crystal, case, functional, remark, result
a-Si3N4 with 4.3 NH2/nm² and 4.3 NH/nm², "reaction N-H* + Ru(tmm)(CO)3 → N-Ru(CO)3(tmm·H)* (Ru(tmm)(CO)3 = tricarbonyl(trimethylenemethane)ruthenium) at a full inhibitor layer of butanoic acid (bound by nPrCOOH + NH2* → C4H7O2* + NH3; 4.3 per nm²), simulation cell cross-section 1.16 nm²", ωB97M-V//r2SCAN+rVV10, "not checked against measurements; from a constrained structure, not a true saddle; its edge-sharing tetrahedra may be unusually reactive; one patch of a glass that a learned potential made; the slab has a lower form; the true top may be higher", "apparent activation energy relative to the separated reactants 1.88 eV; activation energy from the adsorbed state 2.50 eV; ΔETS = ETS(with inhibitor) − ETS(without inhibitor), best site on each surface 1.33 eV"
bare Mo(110), "reaction MoOCl4 → MoOCl3* + Cl* at a full inhibitor layer of butylphosphonic acid (bound by BuPO3H2 → PC4H10O3* + ½ H2; 5.9 per nm²), 1.54 nm² cell", rev-vdW-DF2//r2SCAN+rVV10, "not checked against measurements; from a constrained structure, not a true saddle", apparent activation energy relative to the separated reactants 5.67 eV
BSG dielectric containing four boron atoms per 15 silicon atoms (represented by Si30B8O72), "reaction Si-O + HF → Si-F + H-O of one molecule with one Si-O bond, local geometry of one site selected for a low transition state: Si–O 1.63 Å, Si–O–Si 133°, 4 O nearest neighbours at the attacked Si, 2 Si at the leaving O", rev-vdW-DF2 on r2SCAN+rVV10 geometries, "barely checked against measurements; the glass is a bond-switching model; probably about 0.2 eV too low, to judge by coupled cluster on molecules", reaction barrier measured from the free molecule and the empty glass 0.60 eV; reaction barrier measured from the molecule's most stable state beside the bond 1.08 eV
Si-CH3-terminated amorphous SiO2 (4.1 groups per nm²), "reaction RuO4 → RuO4* (with its Ru=O added across a bond of the surface's Si, which opens), simulation cell cross-section 1.45 nm²", optB88-vdW//r2SCAN+rVV10, r2SCAN+rVV10 missed its lab check on barriers; may include the release of crowding strain; one patch of a glass that a learned potential made; the slab may have a lower form, apparent activation energy relative to the separated reactants 1.24 eV
Co(0001) (clean surface), "reaction WCl5 → WCl4* + Cl*, simulation cell cross-section 0.84 nm²", RPBE//r2SCAN+rVV10, r2SCAN+rVV10 missed its lab check on barriers, apparent activation energy relative to the separated reactants -1.46 eV
bare W(110), "reaction MoO2Cl2 → MoO2Cl2* (between the inhibitors) at a full inhibitor layer of pyridine (bound by pyridine → C5H4N* + ½ H2; 4.7 per nm²), less one molecule per cell,, 1.48 nm² cell", rev-vdW-DF2//r2SCAN+rVV10, "not checked against measurements; the inhibitors move aside, over an unknown barrier; the top may be a constrained point on the way into the layer", apparent activation energy relative to the separated reactants -1.05 eV; activation energy from the adsorbed state 1.22 eV
Ru(0001) (clean surface), "reaction Hf(NMe2)4 → Hf(NMe2)3* + NMe2* (Hf(NMe2)4 = tetrakis(dimethylamido)hafnium) at a full inhibitor layer of C6H6 (bound by C6H6 → C6H6*; 2.5 per nm²), less one molecule per cell,, simulation cell cross-section 1.57 nm²", rev-vdW-DF2//r2SCAN+rVV10, "not checked against measurements; the inhibitors move aside, over an unknown barrier", "apparent activation energy relative to the separated reactants -0.26 eV; activation energy from the adsorbed state 0.41 eV; ΔETS = ETS(with inhibitor) − ETS(without inhibitor), best site on each surface 2.30 eV; reaction energy to the adsorbed products, relative to the separated reactants -0.74 eV"
a-Al2O3 (7.2 OH/nm²), "reaction [C4H7O2]* + MoCl5 → Cl* + [C4H7O2]MoCl4* at a full inhibitor layer of butanoic acid (bound by nPrCOOH + OH* → C4H7O2* + H2O; 4.5 per nm²), simulation cell cross-section 1.11 nm²", r2SCAN+rVV10, "not checked against measurements; from a constrained structure, not a true saddle; one patch of a glass that a learned potential made; the constraint may raise the top; the slab has a lower form", apparent activation energy relative to the separated reactants 0.16 eV; activation energy from the adsorbed state 0.73 eV